Computed values

## α-cristobalite SiO2(101) with 4.9 single silanols per nm², O atom (in CHCl3MoO2; bonded to C and Mo; accepting an H bond from O; one of 2 alike) of the adsorbed product of the step O-MoCl4* + HCOOH → O-MoCl3(O2CH)* + HCl (earlier: MoCl5 binds at O-H and loses Cl as HCl), coverage 0.61 per nm²
r²SCAN ΔSCF on r²SCAN+rVV10 geometries results
remark: not checked against measurements; the product may have lower forms
E_B(O 1s) − E_B(O 1s, O bonded to C in HCOOH gas): -0.07 eV
initial-state contribution to the O 1s core-level shift relative to O bonded to C in gas-phase HCOOH: 1.83 eV
final-state contribution to the O 1s core-level shift relative to O bonded to C in gas-phase HCOOH: -1.90 eV

## InGaZnO4 (amorphous, low density, 5.53 g/cm³), O atom (bonded to 1 In, 1 Ga and 2 Zn; 3.45 Å from the defect) at an O vacancy (charge 0; the missing O was bonded to 2 In and 1 Ga; nearest metals In at 1.9 Å, In at 2.0 Å, Ga at 2.9 Å, Zn at 3.9 Å and Zn at 4.0 Å)
r2SCAN results
remark: not checked against measurements; a learned potential made the glass; with the core hole its sign may differ
O 1s binding energy shift in the initial-state approximation, relative to the O mean in the pristine film: 0.13 eV
change in the atom's initial-state O 1s binding energy on introducing the defect: -0.14 eV